Calculated properties

With PBEsol, we obtain for Ti6AlSiC4 (P-6m2) (+1% biaxial strain in the (0001) plane) a V/N of 12 Å³/atom.